Calculated properties

Compound; Functional; Result
cubic barium magnesium tungstate (100)/cubic barium oxide (100) heterojunction; r2SCAN+rVV10 with HSE06 band edges; "VBO (film − the substrate) -0.758 eV; CBO (film − the substrate) 0.305 eV"
hexagonal magnesium (10-10) covered by cubic scandium dodecaboride (100); r2SCAN+rVV10; "W_sep 2.74 J/m2; minimum atom–atom distance between film and substrate 2.20 Å; contact potential 1.43 eV"
beta-ThSiO4; DFT-r2SCAN; "rigidity modulus 72 GPa; elastic modulus (E) 187 GPa"
rhombohedral Bi2Te2Se (0001) covered by rhombohedral antimony (0001); r2SCAN+rVV10; "minimum atom–atom distance between film and substrate 3.63 Å; interface dipole -0.145 eV"